Computed values

## Cu3RuY4(110) slab [P4/mmm], 7.2 Å thin film
HSE06 hybrid DFT results
density of states within about 0.2 eV of the Fermi level: 0.636 states/eV per atom

## VSCl [C2/m], sheet, 1 layer
DFT-LDA results
density of states within about 0.2 eV of the Fermi level: 0.779 states/eV per atom
spin polarisation near the Fermi level: -2.53 %
largest spin moment on one atom: 0.093 μB

## Nb2TaSi2(100) slab [P4/mbm], 10.0 Å thin film
HSE06 hybrid DFT results
density of states within about 0.2 eV of the Fermi level: 0.403 states/eV per atom

## Pt2LaGe(001) slab [Cmcm], 12.5 Å thin film
HSE06 hybrid DFT results
density of states within about 0.2 eV of the Fermi level: 0.341 states/eV per atom

## RuTi2Si2, film with its surfaces parallel to the (100) planes, ca. 9 Å thick, in the ordered crystal's own setting, outermost Ti sites occupied by Hf
MS1 results
density of states within about 0.2 eV of the Fermi level: 0.564 states/eV per atom

## Ba2LaAg6 [P6/mmm], (10-10) surface, 21.6 Å film
HSE06 hybrid DFT results
remark: doubtful
density of states within about 0.2 eV of the Fermi level: 0.492 states/eV per atom

## WTi2Si2(100) slab [P4/mbm], 9.7 Å thin film
HSE06 hybrid DFT results
density of states within about 0.2 eV of the Fermi level: 0.571 states/eV per atom

## TiHf2N(010) slab [Immm], 4.1 Å thin film
MS0 results
density of states within about 0.2 eV of the Fermi level: 0.531 states/eV per atom

## SnAu3La3Mg2(010) slab [Amm2], 19.6 Å thin film
vdW-DF-cx results
density of states within about 0.2 eV of the Fermi level: 0.741 states/eV per atom

## BiAgSTe(100) slab [P4/nmm], 7.0 Å thin film
r2SCAN meta-GGA results
density of states within about 0.2 eV of the Fermi level: 0.119 states/eV per atom

## Zr8CN2(001) slab [C2/m], 9.7 Å thin film
r2SCAN meta-GGA results
density of states within about 0.2 eV of the Fermi level: 1.025 states/eV per atom

## V2Nb2CN3(11-20) slab [P3m1], 7.2 Å thin film
r2SCAN+D3(BJ) results
remark: doubtful
density of states within about 0.2 eV of the Fermi level: 0.276 states/eV per atom
spin polarisation near the Fermi level: 49.29 %
largest spin moment on one atom: 1.366 μB

## CoRh2, film with its surfaces parallel to the (0001) planes, approximately 13 Å thick, {111} in cubic notation
HSE06 hybrid DFT results
density of states within about 0.2 eV of the Fermi level: 0.587 states/eV per atom
spin polarisation near the Fermi level: -32.21 %
largest spin moment on one atom: 2.141 μB

## NbW [Cmmm]
r2SCAN-L results
density of states within about 0.2 eV of the Fermi level: 0.710 states/eV per atom
mean Fermi velocity: 6.705 10⁵ m/s

## Fe3Pt2, (001) film, about 9 Å thick ({100} on the underlying cubic axes)
DFT (PBEsol) results
density of states within about 0.2 eV of the Fermi level: 0.949 states/eV per atom
spin polarisation near the Fermi level: -59.86 %
largest spin moment on one atom: 2.925 μB

## ZnNiRuSc(110) slab [F-43m], 4.3 Å thin film
DFT (PBEsol) results
density of states within about 0.2 eV of the Fermi level: 1.025 states/eV per atom

## MgZrZn2 [Fm-3m], (110) surface, 20.7 Å film
AM05 results
density of states within about 0.2 eV of the Fermi level: 0.420 states/eV per atom

## Mo2W4Ta3(10-10) slab [P-3m1], 7.8 Å thin film
vdW-DF-C09 results
density of states within about 0.2 eV of the Fermi level: 0.935 states/eV per atom

## TaLaGe, film with its surfaces parallel to the (100) planes, thickness t ≈ 8 Å (ordered-cell indices)
DFT (PBEsol) results
density of states within about 0.2 eV of the Fermi level: 0.893 states/eV per atom

## SnNi8As2(001) slab [P-1], 12.0 Å thin film
r2SCAN meta-GGA results
density of states within about 0.2 eV of the Fermi level: 0.745 states/eV per atom

## Sc6AgTe2 [P-62m], (10-10) surface, 20.2 Å film
DFT (PBEsol) results
density of states within about 0.2 eV of the Fermi level: 1.237 states/eV per atom

## IrTi2Ge2(100) slab [C2/m], 8.7 Å thin film
r2SCAN meta-GGA results
density of states within about 0.2 eV of the Fermi level: 0.661 states/eV per atom

## AgCa5 [P4/mmm]
HISS results
density of states within about 0.2 eV of the Fermi level: 0.825 states/eV per atom

## PdTiSi(10-10) slab [P-62m], 3.7 Å thin film
DFT (PBEsol) results
density of states within about 0.2 eV of the Fermi level: 1.288 states/eV per atom